Calculated properties

| crystal | system | method | result |
|---|---|---|---|
| the third transition state in the aqueous cleavage of the Hf-O bond of Hf(OH)3-OHf(OH)3 (a cluster model of HfO2) by H3PO4 | 1 further explicit water, etchant at 1 mol/L, a path on which the metal first binds the new group; at this point: Hf-O forms | B3LYP-D4/C-PCM | Hf–O distance to the leaving group 2.141 Å; absolute value of the imaginary frequency 79 1/cm; bond-forming Hf–O distance 3.096 Å; ∠(incoming group···central atom–leaving group) 75 ° |
| gas-phase reaction Hf(CH₃O)₄ + N₂H₄ → Hf(NH₂NH)(CH₃O)₃ + CH₃OH | - | ωB97X-D3(BJ) | d(Hf-O) for the reacting bond of reactant 1 1.93 Å; Mayer bond order of the reacting Hf-O bond in the first reactant 0.98; q(Hf) (Hirshfeld, reactant 1) 0.88 e; H–N interatomic distance for the bond undergoing reaction in the second reactant 1.02 Å; Mayer bond order (MBO) of the reactive H–N bond in the second reactant 0.99 |
| transition state in the aqueous cleavage of the Hf-O bond of Hf(OH)3-OY(OH)2(H2O) (a cluster model of doped or mixed HfO2) by water | 3 further explicit waters, in pure water, hydrolysis; at this point: Hf-O breaks | B3LYP-D4/C-PCM | Hf–O distance to the leaving group 2.684 Å; absolute value of the imaginary frequency 77 1/cm |